Q: What does r2SCAN+rVV10 give for AuSbO (space group P21/m)?
A: The calculated density is 9.82 g/cc, the energy relative to competing phases is 57 meV/atom, the cohesive energy (E_coh) is 3.91 eV per atom and the N(EF) is 0.17 per eV per atom.

Q: What does r2SCAN+rVV10 give for B₂SeS₂ (space group I4̄2d)?
A: The calculated density is 2.73 g/cc, the energy relative to competing phases is -10 meV/atom and the cohesive energy (E_coh) is 4.69 eV per atom.

Task: estimate the r²SCAN result for Ir(NO₂)₃ (space group R3).
Answer: calculated density 4.77 g/cc, energy relative to competing phases 56 meV/atom and cohesive energy (E_coh) 4.16 eV per atom

Task: estimate the r2SCAN+U result for HfMoO₄ (space group P1̄).
Answer: calculated density 8.79 g/cc and energy relative to competing phases 30 meV/atom

Task: estimate the r2SCAN+rVV10 result for PbZr3O2 (space group P63/mmc).
Answer: calculated density 7.66 g/cc, energy relative to competing phases 247 meV/atom, cohesive energy (E_coh) 6.33 eV per atom and N(EF) 0.49 per eV per atom

Q: What does r²SCAN give for Zr₃O₂ (space group P3₁21)?
A: The calculated density is 6.69 g/cc, the energy relative to competing phases is 18 meV/atom, the cohesive energy (E_coh) is 6.89 eV per atom and the N(EF) is 0.22 per eV per atom.

Q: What does r²SCAN give for SrAg₂Bi₄ (space group P3̄m1)?
A: The calculated density is 8.14 g/cc, the cohesive energy (E_coh) is 2.56 eV per atom and the N(EF) is 0.08 per eV per atom.

Q: What does r2SCAN+rVV10 give for CoAl₂Se₄ (space group P4̄2₁m)?
A: The calculated density is 4.36 g/cc, the energy relative to competing phases is 29 meV/atom and the cohesive energy (E_coh) is 4.10 eV per atom.